formula; symmetry; system; method; remark; surface energy γ [J m⁻²]
Na2Fe2OSe2 (100); I4/mmm; 8.0 Å film; r2SCAN meta-GGA; -; 0.64
Cd2HgSSe2; P3m1; (11-20) surface, 10.6 Å film; r2SCAN meta-GGA; -; 0.32
BaPdSn; P213; (001) surface, 3.5 Å film; r2SCAN meta-GGA; doubtful: it includes the strain energy of another functional's geometry; 0.75
K2YO6I (110); Fm-3m; 8.7 Å film; MACE-MPA-0 (machine-learned potential); -; 1.13